Calculated properties

WBr5 + (CH3)3CNH2 → W((CH3)3CNH)Br4 + HBr (protonolysis, gas phase)
functional: PBE0-D3(BJ)//ωB97X-D3(BJ)
remark: the same calculation in ωB97M-V missed its lab check on transition metals' reaction enthalpies; strong spin-orbit coupling is left out
enthalpy change of the reaction at 298 K: -15.0 kJ mol⁻¹

non-crystalline In–Ga–Zn oxide with [In]:[Ga]:[Zn] = 1:3:6, Zn atom (bonded to 3 O; to 4 O without the defect; 2.08 Å from the defect) at an O vacancy (charge 0; the missing O was bonded to 1 Ga and 3 Zn; nearest metals Ga at 1.6 Å, Zn at 1.6 Å, Zn at 2.1 Å, Zn at 2.4 Å and Ga at 3.4 Å)
functional: LAK on r2SCAN geometries
remark: such values missed their lab check; a learned potential made the glass
C_Q (e²qQ/h) of ⁶⁷Zn: 37.8 MHz

Pd diffusion along the Σ11 (113)[1-10] symmetric tilt grain boundary in fcc Cu
functional: GGA-PBEsol
remark: the same calculation in r2SCAN missed its lab check
segregation energy relative to the most stable site in bulk Cu (negative = favourable): -0.12 eV

non-crystalline In–Ga–Zn oxide with [In]:[Ga]:[Zn] = 1:1:2, In atom (neighbours O at 2.03, 2.10, 2.11 and 2.17 Å; nearest metal Ga at 2.65 Å; 2.31 Å from the defect) at an O vacancy holding one H (charge 0; as H on metal; the missing O was bonded to 1 In and 2 Zn; nearest metals Zn at 1.7 Å, Zn at 2.0 Å, In at 2.3 Å, Zn at 3.0 Å and Zn at 3.1 Å)
functional: r²SCAN
remark: a learned potential made the glass; this form is never the stable one in HSE06
atomic s spin population ρs in the PAW sphere: 0.051 electrons
p spin population ρp inside the atom's PAW sphere: 0.059 electrons
d-projected spin population within the atomic PAW sphere: 0.019 electrons

amorphous HfO2 with 6.7 OH per nm², band of the Hf-O stretch of O bonded to Hf and Mo (mixed with the Mo-O stretch of OH bonded to Hf and Mo; Hf-O stretch of OH bonded to Hf and Mo; the higher in wavenumber of 2 such; one mode per cell) at the reacting site after the step O-H* + MoO2Cl2 → O-MoO2Cl* + HCl, 1.2 nm² cell
functional: rev-vdW-DF2
remark: one small patch, and a learned potential made the glass; the product may have lower forms
d_avg of the bonds involved in the stretching mode: 2.157 Å

Si2CN4 (space group Aea2, #41), Ir substituting for C (Ir_C), each chemical potential set to the energy per atom of the pure element
functional: HSE
remark: a hybrid suits this metal reservoir poorly; not checked against measurements
formation energy (EF = Eg/2): 4.93 eV
ground-state defect charge for EF − EV = Eg/2: -1 e
formation energy at the VBM for charge state +1: 3.61 eV
formation energy at the VBM for charge state 0: 5.46 eV
formation energy at the VBM for charge state -1: 7.82 eV
formation energy at the VBM for charge state -2: 11.98 eV

Ni2Si (space group Pnma), B trapped at a vacancy of Ni, the lowest of the inequivalent Ni sites
functional: RPBE on rescaled r2SCAN geometries
remark: not checked against measurements; includes the vacancy's move to another kind of site
log10 of the vacancy-to-host-atom ratio at which half of the boron is trapped at 100 °C: -8.4
log10 of the vacancy-to-host-atom ratio at which half of the boron is trapped at 400 °C: -4.9
log10 of the vacancy-to-host-atom ratio at which half of the boron is trapped at 800 °C: -3.3

MgZnSe2 (space group P-4m2, #115), C substituting for Mg (C_Mg), alloy with an ordered atomic arrangement
functional: G0W0 from r2SCAN + r2SCAN+rVV10 relaxation energies
remark: the host's gap may be too narrow; not converged with the cell's size; not checked against measurements
E(+2/+1) - E_VBM: 1.51 eV
E(+1/0) - E_VBM: 1.62 eV
E(0/-1) - E_VBM: 2.15 eV

interstitial-type C defect near the boundary of non-crystalline Al2O3 on non-crystalline InGaZn4O7, 5.7 Å into the amorphous InGaZn4O7 from interface 2, bonded to 3 O at charge +4, bonded to 1 In + 2 O at charge +2
functional: HSE
remark: one site in one model; shallow levels aren't counted; includes a wider rearrangement of the stack; its depth differs with its charge
stable charge state q for any EF in the a-InGaZn4O7 gap: 4 e

aqueous-phase scission of the Si-C linkage by HF with H3O⁺ in the Si(OH)2F-CH3 cluster representing a low-κ organosilicate dielectric, explicit solvation by 3 extra waters, 1 molar etchant in preassociated form, associative channel
functional: ωB97M-V/SMD//B3LYP-D4
remark: this method missed its lab check
Gibbs free energy of activation ΔG‡ at 25 °C for the greatest climb from the reactants or any previously reached minimum: 150.1 kJ mol⁻¹
log10 of the Eyring rate constant per bond (s⁻¹) at 25 °C and 1 M preassociated etchant: -13.5

Ir(acac)(CO)2* → Ir(CO)2* + acac* on Ir(211) with 7.7 NH nm⁻² preadsorbed, 1.82 nm² cell, acac: acetylacetonate
functional: harmonic transition-state theory on RPBE//rev-vdW-DF2
remark: it may split as it lands; may be too fast, as any rise to the separated fragments isn't counted; the reactant is unbound in this method, so this means little
log10 kf(200 °C) in s⁻¹: 11.2
log10 kf(300 °C) in s⁻¹: 11.5
log10 kf(400 °C) in s⁻¹: 11.7

interstitial Cl in amorphous In-Ga-Zn oxide (In:Ga:Zn = 2:1:1), at a site where it rests at charge -1 as a chloride ion, with Cl bonded to Ga at 2.49 Å, In at 2.68 Å, In at 2.74 Å, In at 2.93 Å, Fermi level at the conduction band minimum, against ½Cl2
functional: DD-PBE0
remark: a learned potential made the glass; not checked against measurements; one site in one model; includes a lasting rearrangement of the glass
formation energy in charge state -1: -0.70 eV